Calculated properties

With r2SCAN+rVV10, we obtain for C₇H₆INO₄S (space group P2₁/c) a N 2p electron count per atom (filled states) of 3.5, an occupied N 2p band center relative to the valence band maximum of -4.14 eV, a S 3p electron count per atom (filled states) of 1.5, an occupied S 3p band center relative to the valence band maximum of -7.37 eV, an I 5p electron count per atom (filled states) of 4.6 and an occupied I 5p band center relative to the valence band maximum of -1.29 eV.